We ran DFT (r2SCAN) on the interstitial-interstitial B–C complex in Cu (Fm-3m, #225) (108-site supercell, 1.56 Å apart, sharing 2 host neighbours, B beside 6 Cu, C beside 6 Cu) and found that its relaxation volume change ΔV_rel on pairing is -0.3 Å3, its maximum host-atom displacement is 0.54 Å, its net Bader charge of boron is 0.38 e, its d_min(B-Cu) is 1.97 Å, its net Bader charge of carbon is -1.43 e and its d_min(C-Cu) is 1.96 Å. We ran DFT (r2SCAN) on the Ti-H pair (Ti on Al's site and interstitial H) in Al (Fm-3m) (108-site supercell, 3.42 Å apart, sharing 2 host neighbours, H beside 4 Al) and found that its relaxation volume change ΔV_rel on pairing is -0.1 Å3, its maximum host-atom displacement is 0.14 Å, its net Bader charge of titanium is 0.91 e, its d_min(Ti-Al) is 2.79 Å, its off-centre shift of titanium relative to its lattice site is 0.02 Å and its net Bader charge of hydrogen is -1.17 e.